Simulation summary

[scalar-relativistic r2SCAN] isolated neutral V–Tc diatomic system, lowest electronic state found, unrestricted calculation (remark: spin-contaminated, so the true ground state's may differ): N↑ − N↓ at 0.45 Å separation = 0.00, N↑ − N↓ at 0.5 Å separation = 0.00, N↑ − N↓ at 1.3 Å separation = 0.00, N↑ − N↓ at 1.4 Å separation = 0.00
[scalar-relativistic LDA] isolated neutral Hf–Pt diatomic system, lowest electronic state found, unrestricted calculation (remark: unlike r2SCAN's): N↑ − N↓ at 0.45 Å separation = 0.00, N↑ − N↓ at 1.4 Å separation = 0.00